## Ni2PtCoSi4 [P21/m]
MACE-MPA-0 (machine-learned potential) results
formation energy from the elements: -0.6 eV per atom

## wurtzite CdO [P63mc]
MACE-MPA-0+D3(BJ) (machine-learned potential) results
formation energy from the elements: -1.1 eV per atom
observed: CdO (Fm-3m): formation enthalpy = -254.6 kJ/mol (298 K)